Computed values

shandite-type Ni3Sn2S2
functional: r2SCAN
centre of the filled Ni d states: -2.22 eV

Ni4SnAsP2 in Pmn21
functional: r2SCAN
centre of the filled Ni d states: -2.77 eV

Ni3PbC in Pm-3m
functional: r2SCAN
centre of the filled Ni d states: -2.21 eV

MgNi3B2 in P6422, No. 181
functional: r2SCAN
centre of the filled Ni d states: -2.64 eV